Computed values

[MACE-MPA-0 (machine-learned potential)] dhcp FeH, (11-20) surface, 6.5 Å thick: surface energy = 2.06 J/m²
[r²SCAN] Na2RuF6 (space group P-31m), Mg-for-Na substitution, 1 out of 6 (remark: doubtful: the reference from which the result counts may be unsound): substitution energy = -2.36 eV
[HSEsol] Pd5Zn (space group P-62m): electronic density of states near the Fermi level (within about 0.4 eV) = 0.912 states/eV per atom
[vdW-DF2] Sn2PtS2Se4 (space group P3m1), P-for-S substitution (next to 3 Pt), 1 out of 8: substitution energy = 0.61 eV
[mBEEF] TiNb2B2 (space group P4/mbm), (100) surface, 12.2 Å thick: electron work function = 3.60 eV
[PET-OMAD-S (machine-learned potential)] Mg3Cd3S2Te4 (space group P1), Sb-for-Te substitution (site 3 of 4), 1 out of 12: substitution energy = 1.47 eV
[optB88-vdW] Sc5Co4Cu (space group P4/mmm), (110) surface, 6.5 Å thick: electronic density of states near the Fermi level (within about 0.2 eV) = 0.924 states/eV per atom
[GGA-PBEsol] LaAgMo2O8 (space group I-4): ε(0) = 14.2